Calculated properties

With LDA, we obtain for L21 Co2GeZn a formation enthalpy of -0.2 eV per atom. With r²SCAN+D3(BJ), we obtain for δ-GaSe (space group P63mc) a formation enthalpy of -0.7 eV per atom. As measured, GaSe (phase not stated) has a formation enthalpy of -35 kcal/mol (298 K, combustion calorimetry). Calculations on rhombohedral GaInLi3 (space group R3m) with PET-OMat-S (machine-learned potential) yield a formation enthalpy of -0.3 eV per atom. Calculations on triclinic As3PPd2 (space group P1) with WC (remark: doubtful: it includes the strain energy of another functional's geometry) yield a formation enthalpy of -0.3 eV per atom.